Calculated properties

Q: What does PBEsol ΔSCF on r2SCAN+rVV10 geometries give for a surface Hf atom (bonded to 6 O; 0.8 Å below the adsorbate-free surface's top heavy atom) beside intact adsorbed acetic acid on bare monoclinic HfO2(001) (coverage 0.95 per nm²) (remark: its lab check passed, but had no case like this; the surface is metastable, as it has a lower form; its calibration, in a metal, may not carry over; at best metastable, as a reacted form is lower; a bond of the surface opens; less sure for a transition metal in a compound)?
A: The Hf 4f7/2 BE (vs. E_vac of the adsorbate-free surface, one-point calibration to experiment) is 21.94 eV.